DFT results

DFT (r2SCAN) run on SnNi2Se2S [C2/m, no. 12] finished: electronic density of states near the Fermi level (within about 0.4 eV) = 0.533 states/eV per atom, Hill shear modulus = 29.12 GPa, Young's modulus (Voigt–Reuss–Hill average) = 75.83 GPa, Γ-point frequency of the computational cell's topmost phonon branch = 326.9 cm-1, alloy formation enthalpy from the P-3m1 parent compounds SnNi2Se3 and SnNi2S3 = 18.18 meV atom⁻¹, Hill-averaged Poisson ratio = 0.302
r²SCAN+D3(BJ)-ATM+SOC run on Y3PdAuAgIn3 [P3, no. 143], neutral In-on-Y antisite defect (In_Y), 27-atom simulation cell finished: electronic density of states near the Fermi level (within about 0.4 eV) = 0.410 states/eV per atom
DFT (r2SCAN) run on Rh2PtNi [P4/mmm, no. 123], substitutional Al on the Ni site (Al_Ni), on 1 of 8 sublattice sites finished: electronic density of states near the Fermi level (within about 0.4 eV) = 1.127 states/eV per atom, spin polarization ratio near the Fermi energy = -32.01 %, M_tot per cell = 14.91 μB, maximum spin magnetic moment on a single atom = 0.998 μB
hybrid DFT (HSE06) run on ScIrRh6 [Fm-3m] finished: electronic density of states near the Fermi level (within about 0.4 eV) = 0.609 states/eV per atom
r²SCAN+SOC run on SrPd2As4 [I4/mmm, no. 139] finished: electronic density of states near the Fermi level (within about 0.4 eV) = 0.313 states/eV per atom
DFT (PBEsol) run on HfZr12Zn3 [P4/mmm, no. 123] finished: electronic density of states near the Fermi level (within about 0.4 eV) = 1.021 states/eV per atom
MS0 run on Sn6Se5 [C2/m, no. 12] finished: electronic density of states near the Fermi level (within about 0.4 eV) = 0.327 states/eV per atom
hybrid DFT (HSE06) run on Au12AgZn3 [P4/mmm, no. 123], neutral Au vacancy (V_Au) (site 4 of 5), 32-atom simulation cell finished: electronic density of states near the Fermi level (within about 0.4 eV) = 0.236 states/eV per atom
hybrid DFT (HSE06) run on V10Si6C [P-31m, no. 162], substitutional Nb on the vanadium site (Nb_V) (site 3 of 3), on 1 of 20 sublattice sites finished: electronic density of states near the Fermi level (within about 0.4 eV) = 0.474 states/eV per atom
DFT (LDA) run on ScZr3Sn2 [P-4m2, no. 115], neutral C interstitial (C_i), 24-atom simulation cell finished: electronic density of states near the Fermi level (within about 0.4 eV) = 0.783 states/eV per atom
DFT (PBEsol) run on NbIr [P4/mmm, no. 123], substitutional Ca on the Ir site (Ca_Ir), on 1 of 16 sublattice sites finished: electronic density of states near the Fermi level (within about 0.4 eV) = 0.768 states/eV per atom
r²SCAN+rVV10 run on rock-salt NbC [Fm-3m], Bi substituting for Nb, 1 in 16 finished: electronic density of states near the Fermi level (within about 0.4 eV) = 0.316 states/eV per atom
vdW-DF run on Cu2VSe2S2 [Cmm2] finished: electronic density of states near the Fermi level (within about 0.4 eV) = 0.635 states/eV per atom
DFT (PBEsol) run on BaInAs [Pnma, no. 62], substitutional P on the As site (P_As), with 25% phosphorus finished: electronic density of states near the Fermi level (within about 0.4 eV) = 0.229 states/eV per atom
WC run on SnAs [I4mm, no. 107], neutral As-on-Sn antisite defect (As_Sn), 32-atom simulation cell finished: electronic density of states near the Fermi level (within about 0.4 eV) = 0.306 states/eV per atom
r²SCAN+SOC run on NbMoNi2Al4 [P-4m2, no. 115], neutral Al vacancy (V_Al) (next to 4 Al, 4 Nb and 4 Ni), 32-atom simulation cell finished: electronic density of states near the Fermi level (within about 0.4 eV) = 0.786 states/eV per atom
r²SCAN+rVV10 run on Co3Ni5 [Cmmm, no. 65] finished: electronic density of states near the Fermi level (within about 0.4 eV) = 0.910 states/eV per atom, spin polarization ratio near the Fermi energy = -70.13 %, maximum spin magnetic moment on a single atom = 2.014 μB
HSE12 run on NiPo [P63/mmc] finished: electronic density of states near the Fermi level (within about 0.4 eV) = 0.381 states/eV per atom
DFT (r2SCAN) run on Zr3Ta4C7 [P1, no. 1], neutral C interstitial (C_i), 42-atom simulation cell finished: electronic density of states near the Fermi level (within about 0.4 eV) = 0.266 states/eV per atom
DFT (r2SCAN) run on BaPdP [P-6m2, no. 187], neutral Ba vacancy (V_Ba), 24-atom simulation cell (remark: doubtful) finished: electronic density of states near the Fermi level (within about 0.4 eV) = 0.670 states/eV per atom
optB88-vdW run on YCu2Zn3 [P6/mmm, no. 191] finished: electronic density of states near the Fermi level (within about 0.4 eV) = 0.452 states/eV per atom
hybrid DFT (HSE06) run on Zr3Pt2PdZn3 [P31m, no. 157], substitutional Hg on the Zn site (Hg_Zn), on 1 of 9 sublattice sites finished: electronic density of states near the Fermi level (within about 0.4 eV) = 0.499 states/eV per atom
DFT (PBEsol) run on Ti2AlC MAX phase, substitutional O on the C site (O_C), on 1 of 8 sublattice sites finished: electronic density of states near the Fermi level (within about 0.4 eV) = 0.407 states/eV per atom
HSE03 run on Sc3Ir2CoSn3 [P-62m, no. 189] finished: electronic density of states near the Fermi level (within about 0.4 eV) = 0.281 states/eV per atom, spin polarization ratio near the Fermi energy = -17.66 %, maximum spin magnetic moment on a single atom = 1.191 μB
DFT (LDA) run on Y10In3Te3 [P-62m, no. 189], neutral In-on-Te antisite defect (In_Te), 32-atom simulation cell finished: electronic density of states near the Fermi level (within about 0.4 eV) = 0.889 states/eV per atom
r²SCAN+SOC run on HfMoGe [P31m, no. 157] finished: electronic density of states near the Fermi level (within about 0.4 eV) = 0.807 states/eV per atom
r²SCAN+SOC run on Pd2AuZn3 [P4/mmm], neutral Zn-on-Pd antisite, 24-atom cell finished: electronic density of states near the Fermi level (within about 0.4 eV) = 0.319 states/eV per atom
hybrid DFT (HSE06) run on Ti3Ta2NbRu6 [I4/mmm], neutral Nb-on-Ti antisite (site 1 of 2), 24-atom cell finished: electronic density of states near the Fermi level (within about 0.4 eV) = 0.799 states/eV per atom
HSE06+D3(BJ) run on ordered PtS0.6SeTe0.4 [P3m1, no. 156] finished: electronic density of states near the Fermi level (within about 0.4 eV) = 0.141 states/eV per atom
DFT (PBEsol) run on Sr2Zn4AlGe3 [P-4m2] finished: electronic density of states near the Fermi level (within about 0.4 eV) = 0.229 states/eV per atom
OFR2 run on A15 Zr3Au [Pm-3n, no. 223] finished: electronic density of states near the Fermi level (within about 0.4 eV) = 0.994 states/eV per atom
BEEF-vdW run on TiSi2 [P3_212, no. 153] finished: electronic density of states near the Fermi level (within about 0.4 eV) = 0.421 states/eV per atom